## rock-salt ScN, (001) surface, slab thickness = 9.0 Å
PBE+D2 results
remark: doubtful: it includes the strain energy of another functional's geometry
surface energy: 1.58 J/m²

## SnCuNi2 (Amm2, #38), substitutional gallium impurity at the tin site (Ga_{Sn}) (site 1 of 2), substitution level 1/8
DFT-PBE results
substitution energy: -0.39 eV

## Co4MoTa (F-43m, #216), neutral cobalt antisite on the molybdenum site (Co_{Mo}), vs. pure elements, 24 atoms/cell
DFT-r2SCAN results
remark: doubtful: it includes the strain energy of another functional's geometry
formation energy: -2.56 eV

## ZrGeSi (F222, #22), (110) surface, slab thickness = 6.6 Å
DFT-PBE results
remark: doubtful: it includes the strain energy of another functional's geometry
surface energy: 1.79 J/m²

## Sc5GaN6 (P-3m1), neutral Sc vacancy (site 3 of 3), 48-atom cell
r²SCAN+D3(BJ)-ATM results
remark: doubtful: the moment doesn't fit the electron count, so bands are partly filled on this k-mesh
net spin moment of the cell: 2.241 μB
largest spin moment on one atom: 0.261 μB

## WTe2, substitutional niobium impurity at the tungsten site (Nb_{W}) in a sheet, with 12.5% niobium
DFT-PBEsol results
height between the outermost atoms: 4.202 Å
mean distance from the doped site to its 8 nearest neighbours: 2.815 Å
change in area per atom: -0.038 %

## CrVAs2 (Pmc21, #26)
MACE-MPA-0 (machine-learned potential) results
formation energy: -0.33 eV per atom

## NbTiSi4 (P21/m, #11)
DFT-PBEsol results
volume: 14.3 Å³ per atom